First-principles data

We ran PBEsol on SnIrHf in F-43m and found that its E_f is -0.7 eV atom⁻¹.